Computed values

Within r2SCAN meta-GGA, orthorhombic Zr3RhGa3 in Cmcm is found to have a reflectance (450 nm) of 43 %, a reflectance (550 nm) of 48 %, a reflectance (633 nm) of 53 % and a reflectance (650 nm) of 55 %.